Computed values

LaNiP (P-6m2) by DFT (PBEsol) => electrical resistivity at 300 K 47.3 uOhm cm